DFT results

r²SCAN gives a self-trapped electron in Sr3Ga2P4 (C2/c) (remark: no self-trapped carrier was found) a trapping energy of 0.00 eV.